{"formula": "LiBiUS4", "sg": "Imma", "xc": "r2SCAN+rVV10 shifted to the HSE06 gap", "a-axis refractive index at 589 nm": 2.63, "refractive index along the b axis at 589 nm": 2.47, "index of refraction for c-polarized light (589 nm)": 2.51}
{"formula": "Sr2CoO4", "sg": "P21/c", "xc": "r2SCAN+U shifted to the HSE06 gap", "index of refraction at 589 nm for light polarized 3° from the c-axis": 2.08, "n (λ = 589 nm, E nearly ⊥ bc)": 2.16, "RI at 589 nm (vibration direction 10° from b)": 2.17}
{"formula": "CsCeSnS4", "sg": "P2_1/m", "xc": "r2SCAN+rVV10 shifted to the HSE06 gap", "index of refraction at 589 nm for light polarized 31° from the c-axis": 2.05, "refractive index along the b axis at 589 nm": 2.08, "refractive index at 589 nm for light polarized at 12° to a": 2.14}
{"formula": "Ba2PoO", "sg": "P4/nmm", "xc": "r2SCAN shifted to the HSE06 gap with spin–orbit coupling", "ordinary refractive index at 589 nm": 2.68, "index of refraction for c-polarized light (589 nm)": 2.45}